Simulation summary

amorphous InGaZnO4 (cooled at 270 K/ps), O atom (bonded to 1 In, 1 Ga and 1 Zn; 2.72 Å from the defect) at an O vacancy (charge +2; the missing O was bonded to 2 In and 2 Zn; nearest metals In at 2.4 Å, Zn at 2.4 Å, In at 2.4 Å, Zn at 2.5 Å and Zn at 3.2 Å)
functional: r2SCAN
remark: such values missed their lab check; a learned potential made the glass
¹⁷O NMR quadrupolar coupling parameter C_Q: 4.66 MHz
quadrupolar asymmetry: 0.39